## InN (P63mc) with Ge on 2.78% of the In sites (8.9×10²⁰ cm⁻³), periodic array of neutral dopants, at the undoped r2SCAN lattice, no spin-orbit coupling
HSE06 on r2SCAN geometries results
remark: not checked against measurements
E_F − E_C: 1.593 eV

## CH3CH(CH3)NC(CH2)NC(CH3)CH3 on the (001) face of Al/Cu-terminated η2-CuAl in the b < c < a setting
rev-vdW-DF2 results
remark: this method missed its lab check
reaction energy to form it from the gases CH4, NH3 and H2: 5.89 eV